First-principles data

Ti2CGe MAX phase in P63/mmc, no. 194, [0001] axis strained uniaxially by -0.75% by MACE-MPA-0 (machine-learned potential) => energy relative to the unstrained cell 0.382 meV/atom, uniaxial stress, positive in tension -1.211 GPa